First-principles data

| Compound | Space group | System | Functional | Remark | Result |
|---|---|---|---|---|---|
| Ni2CuSi | I4/mmm | - | HSE06 | - | lowest zone-center optical phonon frequency (negative if imaginary) 152.3 cm-1 |
| rhombohedral cadmium zinc telluride (CdZn₅Te₆) | R3m, rhombohedral | - | Stillinger-Weber (force field) | - | lowest zone-center optical phonon frequency (negative if imaginary) 26.02 cm-1 |
| orthorhombic tin tantalum germanide (SnTaGe₂) | Pmc2₁, orthorhombic | - | PET-OMat-S (machine-learned potential) | doubtful: it relaxed to a cell whose proportions differ from the given one's by over 8% | lowest zone-center optical phonon frequency (negative if imaginary) -25.51 cm-1 |
| rhombohedral ordered Cs₀.₅K₀.₅H | R3m, rhombohedral | - | PBEsol+D4 | - | lowest zone-center optical phonon frequency (negative if imaginary) 60.47 cm-1; ε_∞ (isotropic average) 3.233; orientationally averaged refractive index in the long-wavelength limit 1.798; optical anisotropy Δn (n_e − n_o) 0.033 |
| tetragonal Y-Pd-Ag compound Y₂PdAg | P4/mmm, tetragonal | - | PET-OMAD-S (machine-learned potential) | - | lowest zone-center optical phonon frequency (negative if imaginary) 87.42 cm-1 |
| orthorhombic C₂NV₃ | Immm, orthorhombic | (001) in-plane biaxial strain of +1% | r2SCAN | - | lowest zone-center optical phonon frequency (negative if imaginary) -87.00 cm-1 |
| orthorhombic ordered Ge₀.₅Sn₂.₅C | Pmm2, orthorhombic | - | PET-MAD-S 1.6 (machine-learned potential) | - | lowest zone-center optical phonon frequency (negative if imaginary) 32.55 cm-1 |
| ZnGa2S2Te2 | C2 | - | HSE06 | - | lowest zone-center optical phonon frequency (negative if imaginary) 68.16 cm-1 |